First-principles data

| formula | case | theory | remark | Arrhenius E_a of the reaction from the adsorbed state at 250 °C [eV] | log k (base 10, k in s⁻¹) for the surface reaction from the adsorbed state at 250 °C | common logarithm of the rate coefficient for the reverse process (per second) at 250 °C | log10 of the reactive sticking coefficient at 250 °C |
|---|---|---|---|---|---|---|---|
| methylated amorphous SiO2 (a model of SiOCH), with 2.8 Si-CH3 and 1.4 OH per nm² | reaction O-H* + SiMe2(NMe2)2 → O-SiMe2(NMe2)* + HNMe2 (SiMe2(NMe2)2 = bis(dimethylamino)dimethylsilane), 1.45 nm² cell, gas at 10 Pa | transition-state theory on optB88-vdW//r²SCAN+rVV10 | r2SCAN+rVV10 missed its lab check on sticking probabilities; one patch of a glass that a learned potential made; the slab may have a lower form | 0.60 | 5.3 | -0.9 | -3.3 |